DFT results

AM05 run on Sr6S5Se [C2/m], Lu substituting for Sr (site 1 of 2), 1 in 24 (remark: doubtful: it includes the strain energy of another functional's geometry) finished: substitution energy E_sub = 1.19 eV
vdW-DF2 run on Ta4V4Pd intermetallic [Cm] finished: electronic density of states near the Fermi level (within about 0.4 eV) = 1.058 states/eV per atom